Simulation summary

formula; symmetry; case; functional; remark; result
gallium arsenide; -; H at an interstitial site (H_i), charge +1, C3v symmetry; DFT-r2SCAN; -; "defect bond length d_H-As from a single-k-point calculation in the 64-site supercell 1.533 Å; total spin moment m_spin 0 μB"
the aqueous equilibrium [Zn(C2H4NO2)(H2O)4]⁺ ⇌ [Zn(C2H4NO2)(OH)(H2O)3] + H⁺; -; ligand, in any protonation state: glycinate; r2SCAN-D4/SMD//B3LYP-D4 with 12 explicit outer waters; "the same calculation in ωB97M-V/SMD missed its lab check; the method's mean absolute error on like measurements is 2.6 log units"; pKa value at 25 °C 7.4
amorphous multicomponent oxide with In, Ga and Zn cations in a mole ratio of 1:1:4; -; O atom (bonded to 1 Ga and 3 Zn at 1.85 to 2.42 Å), defect-free, quenched sample 4; DFT-r2SCAN; "such values missed their lab check; a learned potential made the glass"; "¹⁷O quadrupolar coupling constant C_Q 2.62 MHz; quadrupolar asymmetry 0.30"
dissociative electron attachment to gas-phase GeCl3Br yielding GeCl2Br⁻ + Cl; -; -; PBE0-D3(BJ)//ωB97X-D3(BJ); not checked against measurements; 0 K thermochemical threshold energy -0.08 eV
the gas-phase dissociative ionization e⁻ + TaCl4(NMe2) → TaCl3(NMe2)⁺ + Cl + 2 e⁻; -; -; B2GP-PLYP-D3(BJ)//ωB97X-D3(BJ); not checked against measurements; 0 K thermochemical threshold energy 10.17 eV
gas-phase dissociative attachment (e + SiH(NH2)3 → NH2 + SiH(NH2)2⁻); -; -; PBE0-D3(BJ)//ωB97X-D3(BJ); not checked against measurements; 0 K thermochemical threshold energy 3.86 eV
CsHg; P-1; r2SCAN structure, axes a < b < c; r2SCAN + Boltzmann transport with a constant relaxation time; "this method missed its lab check on Hall coefficients for a constant mean free path; the mean Hall coefficient's sign depends on the scattering that is assumed"; direction-averaged ordinary low-field Hall coefficient RH at 295 K (negative for electrons) -2.17 ×10⁻¹⁰ m³/C
a-SiO2 (4.1 OH/nm²); -; "surface O atom (bonded to N of the adsorbate; 0.3 Å above the adsorbate-free surface's top heavy atom) beside reacted NF3 (split into FNO (with O from the slab, with no bond to the surface) and 2 × F (on Si)), coverage 0.69 per nm²"; r2SCAN on r2SCAN+rVV10 geometries; "one small patch, and a learned potential made the glass; the surface is metastable, as it has a lower form; other products may be lower; less sure, as electrons probably drifted into a level that the hole pulls down"; Bader atomic charge q(O) in the core-hole final state, hole charge counted -0.44 e
atomic B adsorbate on the NiSi2(111) surface with Si termination; -; -; r2SCAN+rVV10//rev-vdW-DF2; the same calculation in rev-vdW-DF2 missed its lab check; reaction energy of formation from gaseous BH3 and gaseous H2 0.76 eV
amorphous InZnO_x (In/Zn = 2/1); -; "H atom (of a hydroxyl; nearest O at 1.000 and 1.66 Å; its O has In at 2.19 Å (which has 7 O), In at 2.29 Å (4 O), In at 2.43 Å (5 O)) at interstitial H (charge -1; as a hydroxyl; nearest metals In at 2.5 Å, Zn at 2.6 Å, In at 2.7 Å, In at 2.9 Å and In at 2.9 Å)"; DFT-r2SCAN; "such values missed their lab check, which had only other elements; a learned potential made the glass; it may ionize in a larger cell; metals trap two of the electrons, and in HSE06 such forms are almost never as stable as charge +1; includes a lasting rearrangement of the glass"; "electric quadrupole coupling constant C_Q of the ²H nucleus 0.196 MHz; quadrupolar asymmetry 0.03"
diamond (carbon); -; Ru at a substitutional site (Ru_C), net spin 0 μB at charge 0 and 1 μB at charge -1; DFT-HSE06; such barriers missed their lab check, and real ones can be far lower; activation barrier for capture of an electron at charge 0, Marcus model 0.00 eV
dissociative electron attachment to gas-phase ScCl3(OH2) yielding ScCl2(OH2)⁻ + Cl; -; -; B2GP-PLYP-D3(BJ)//ωB97X-D3(BJ); not checked against measurements; 0 K thermochemical threshold energy 4.45 eV
aqueous-phase [MnCl2(H2O)4]; -; octahedral, sextet; ωB97M-V/SMD//B3LYP-D4 with 12 explicit outer waters; -; net IAO charge on the outer-sphere waters 0.15 e
breaking of the germanium–silicon bond of Ge(SiH3)(OH)2-SiH3, a cluster mimicking SiGe, by the F⁻ anion with the NH4⁺ cation in water; -; 3 further explicit waters, etchant at 1 mol/L, its parts already together, associative path; LC-ωPBE-D3(BJ)/SMD//B3LYP-D4; "this method missed its lab check; the change with temperature is unreliable; ωB97M-V's barriers for Ge and SiGe are far above those from measured etch rates"; log10 k (Eyring, per bond, k in s⁻¹, 80 °C, 1 M preassociated etchant) -10.3
CH3NC adsorbed on δ-Ni2Si(100) (b < a < c setting) with Ni termination; -; -; rev-vdW-DF2; this method missed its lab check; formation energy relative to CH4(g), NH3(g) and H2(g) 2.43 eV
Dy-doped wurtzite AlN with Dy on 8.33% of cation sites; -; stress-free, one quasi-random Al44Dy4N48 cell, single domain; DFT-PBEsol; not checked against measurements; "elastic stiffness constant C11 334 GPa; elastic stiffness constant C12 136 GPa; elastic stiffness constant C13 115 GPa; elastic stiffness constant C33 304 GPa; elastic stiffness constant C44 99 GPa"